Calculated properties

crystal, system, functional, N-H distance [Å], N-F distance [Å], F-N-H angle [degrees]
gaseous NHF, name: fluorohydridonitrogen, ωB97X-D3(BJ), 1.034, 1.359, 101